DFT results

| crystal | system | theory | remark | result |
|---|---|---|---|---|
| gaseous RuH2⁻ | quartet, anion of: ruthenium dihydride | ωB97X-D3(BJ) | - | zero-point energy 0.194 eV |
| gaseous Hf(OMe)4(CO) | name: carbonyltetramethoxohafnium | ωB97X-D3(BJ) | - | zero-point energy 4.683 eV |
| gaseous Li(OAc)⁻ | doublet, anion of: (acetato)lithium | ωB97X-D3(BJ) | more diffuse functions might bind the anion more | zero-point energy 1.403 eV; lowest harmonic wavenumber 58 cm-1; highest harmonic wavenumber 3169 cm-1 |
| gaseous SnCl3(NiPr2)⁺ | doublet, cation of: trichloro(diisopropylamido)tin | ωB97X-D3(BJ) | the ion is at best metastable | zero-point energy 5.437 eV |
| gaseous BiF5⁺ | doublet, cation of: bismuth pentafluoride | ωB97X-D3(BJ) | - | zero-point energy 0.231 eV; lowest harmonic wavenumber 26 cm-1; highest harmonic wavenumber 690 cm-1 |
| gaseous Ti(SiH3)Cl3⁻ | doublet, anion of: trichloro(silyl)titanium | ωB97X-D3(BJ) | - | zero-point energy 0.739 eV; lowest harmonic wavenumber 22 cm-1; highest harmonic wavenumber 2134 cm-1 |
| gaseous Ta(SiMe3)Cl4⁻ | doublet, anion of: tetrachloro(trimethylsilyl)tantalum | ωB97X-D3(BJ) | - | zero-point energy 3.164 eV |
| gaseous BF2(NH2) | name: aminodifluoroborane | ωB97X-D3(BJ) | - | zero-point energy 1.003 eV; lowest harmonic wavenumber 377 cm-1; highest harmonic wavenumber 3753 cm-1 |
| gaseous TeEtF⁺ | doublet, cation of: ethylfluorotellurium | ωB97X-D3(BJ) | - | zero-point energy 1.838 eV |
| gaseous MoCl3(NEt2) | name: trichloro(diethylamido)molybdenum | ωB97X-D3(BJ) | - | zero-point energy 3.924 eV |
| gaseous LaCl3(AsH3)⁺ | doublet, cation of: (arsine)trichlorolanthanum | ωB97X-D3(BJ) | - | zero-point energy 0.779 eV; lowest harmonic wavenumber 54 cm-1; highest harmonic wavenumber 2397 cm-1 |
| gaseous ZrCl3(NH2)⁺ | doublet, cation of: amidotrichlorozirconium | ωB97X-D3(BJ) | - | zero-point energy 0.749 eV; lowest harmonic wavenumber 61 cm-1; highest harmonic wavenumber 3520 cm-1 |
| gaseous GaMe(NHtBu)⁻ | singlet, anion of: (tert-butylamido)(methyl)gallium | ωB97X-D3(BJ) | - | zero-point energy 4.657 eV |
| gaseous Se(NMe2)2⁺ | doublet, cation of: bis(dimethylamido)selenium | ωB97X-D3(BJ) | - | zero-point energy 4.508 eV |
| gaseous WCl(OH)⁻ | quartet, anion of: chloro(hydroxo)tungsten | ωB97X-D3(BJ) | - | zero-point energy 0.344 eV |
| gaseous TaCl2 | name: tantalum dichloride | ωB97X-D3(BJ) | a ground state's spin is unsure | zero-point energy 0.051 eV |